Li6Sb2Se3S3 (P1, triclinic) by LAK (remark: doubtful: it includes the strain energy of another functional's geometry) → formation energy referenced to the R-3 phases of Li3SbS3 and Li3SbSe3 6.156 meV/atom